Calculated properties

1. GaAs (gallium monoarsenide), Vac_As–B_Ga, total magnetic moment 0 μB for q = +1 and 1 μB for q = 0, metastable configuration at q = 0: r2SCAN (remark: such values missed their lab check) relaxation energy (charge +1, from the geometry of charge 0) 0.17 eV, Huang Rhys factor (charge +1, from the geometry of charge 0) 6.9, effective phonon energy (charge +1, along the +1/0 configuration coordinate) 24 meV, relaxation energy (charge 0, from the geometry of charge +1) 0.13 eV, Huang Rhys factor (charge 0, from the geometry of charge +1) 5.7, effective phonon energy (charge 0, along the +1/0 configuration coordinate) 21 meV
2. baddeleyite-type hafnium(IV) oxide, Vac_O–N_O, 4-fold Hf-coordinated O site (mean distance 2.20 Å) and 4-fold Hf-coordinated O site (mean distance 2.20 Å), total magnetic moment 0 μB for q = -1 and 1 μB for q = -2, metastable configuration for q = -2: r2SCAN (remark: the pair isn't bound at some charges; one charge would lose its carrier to a band; such values missed their lab check) relaxation energy (charge -1, from the geometry of charge -2) 0.69 eV, Huang Rhys factor (charge -1, from the geometry of charge -2) 18, effective phonon energy (charge -1, along the -1/-2 configuration coordinate) 28 meV, effective phonon energy (charge -2, along the -1/-2 configuration coordinate) 25 meV
3. C (Fd-3m), Cl on C's site, net spin 3 μB at charge 0 and 2 μB at charge -1: DD-r2SCAN (remark: the spin is unsure; such values missed their lab check) relaxation energy (charge 0, from the geometry of charge -1) 0.44 eV, Huang Rhys factor (charge 0, from the geometry of charge -1) 8.0, effective phonon energy (charge 0, along the 0/-1 configuration coordinate) 56 meV, relaxation energy (charge -1, from the geometry of charge 0) 0.46 eV, Huang Rhys factor (charge -1, from the geometry of charge 0) 7.4, effective phonon energy (charge -1, along the 0/-1 configuration coordinate) 62 meV
4. beta-carborundum, Vac_C center, total magnetization (μB): 1 for q = +1, 0 for q = 0: DD-r2SCAN (remark: a lower electronic state was found; such values missed their lab check) relaxation energy (charge +1, from the geometry of charge 0) 0.75 eV, Huang Rhys factor (charge +1, from the geometry of charge 0) 18, effective phonon energy (charge +1, along the +1/0 configuration coordinate) 39 meV, relaxation energy (charge 0, from the geometry of charge +1) 0.65 eV, Huang Rhys factor (charge 0, from the geometry of charge +1) 15, effective phonon energy (charge 0, along the +1/0 configuration coordinate) 40 meV
5. GaP (gallium monophosphide), Ga_i center, total magnetization (μB): 0 for q = +1, 1 for q = 0: HISS (remark: one charge is never the lowest (negative U); from an extrapolated curve; such values missed their lab check) relaxation energy (charge 0, from the geometry of charge +1) 0.76 eV
6. bixbyite diindium trioxide (#206), H_i–C_O, total magnetization (μB): 1 for q = 0, 0 for q = -1: HISS (remark: one charge is never the lowest (negative U); such values missed their lab check) relaxation energy (charge 0, from the geometry of charge -1) 1.00 eV, Huang Rhys factor (charge 0, from the geometry of charge -1) 26, effective phonon energy (charge 0, along the 0/-1 configuration coordinate) 34 meV, relaxation energy (charge -1, from the geometry of charge 0) 1.19 eV, Huang Rhys factor (charge -1, from the geometry of charge 0) 27, effective phonon energy (charge -1, along the 0/-1 configuration coordinate) 40 meV
7. corundum (aluminum(III) oxide), Al_i center, total magnetic moment 1 μB for q = 0 and 0 μB for q = -1, metastable configuration at q = 0: HISS (remark: such values missed their lab check) relaxation energy (charge 0, from the geometry of charge -1) 1.45 eV, Huang Rhys factor (charge 0, from the geometry of charge -1) 23, effective phonon energy (charge 0, along the 0/-1 configuration coordinate) 55 meV, relaxation energy (charge -1, from the geometry of charge 0) 1.72 eV, Huang Rhys factor (charge -1, from the geometry of charge 0) 26, effective phonon energy (charge -1, along the 0/-1 configuration coordinate) 59 meV
8. Si (elemental silicon), F_i–Bi_Si, total magnetization (μB): 0 for q = +2, 1 for q = +1: r2SCAN (remark: one charge is never the lowest (negative U); the pair isn't bound at some charges; such values missed their lab check) relaxation energy (charge +2, from the geometry of charge +1) 0.09 eV, Huang Rhys factor (charge +2, from the geometry of charge +1) 5.8, effective phonon energy (charge +2, along the +2/+1 configuration coordinate) 16 meV, effective phonon energy (charge +1, along the +2/+1 configuration coordinate) 13 meV, emission width at 0 K (hole capture at charge +1) 0.10 eV
9. α-quartz SiO2 (P3221), C on Si's site next to a vacancy of O, net spin 0 μB at charge +2 and 1 μB at charge +1, in a metastable form at charge +1: DD-r2SCAN (remark: one charge is never the lowest (negative U); an unsure charge correction; such values missed their lab check) relaxation energy (charge +2, from the geometry of charge +1) 2.89 eV, Huang Rhys factor (charge +2, from the geometry of charge +1) 48, effective phonon energy (charge +2, along the +2/+1 configuration coordinate) 57 meV, relaxation energy (charge +1, from the geometry of charge +2) 2.19 eV, Huang Rhys factor (charge +1, from the geometry of charge +2) 31, effective phonon energy (charge +1, along the +2/+1 configuration coordinate) 65 meV
10. HfZrO4 (hafnium zirconate) (#7), N_i center, total magnetization (μB): 0 for q = +1, 1 for q = 0: HISS (remark: a lower electronic state was found; such values missed their lab check) relaxation energy (charge +1, from the geometry of charge 0) 1.99 eV, relaxation energy (charge 0, from the geometry of charge +1) 3.87 eV
11. GaN (gallium mononitride), N_i–Ge_Ga, total magnetization (μB): 2 for q = +2, 1 for q = +1: HSE06 (remark: the pair isn't bound at some charges; such values missed their lab check) relaxation energy (charge +2, from the geometry of charge +1) 0.81 eV, Huang Rhys factor (charge +2, from the geometry of charge +1) 19, effective phonon energy (charge +2, along the +2/+1 configuration coordinate) 39 meV, relaxation energy (charge +1, from the geometry of charge +2) 0.85 eV, Huang Rhys factor (charge +1, from the geometry of charge +2) 19, effective phonon energy (charge +1, along the +2/+1 configuration coordinate) 42 meV
12. monoclinic gallium sesquioxide, H_i–S_O, O site type: 3 × Ga at mean 1.91 Å, spin polarization 0 μB at q = +3 and 1 μB at q = +2: HSE06 (remark: a lower electronic state was found; one charge is never the lowest (negative U); the pair isn't bound at some charges; such values missed their lab check) relaxation energy (charge +3, from the geometry of charge +2) 2.86 eV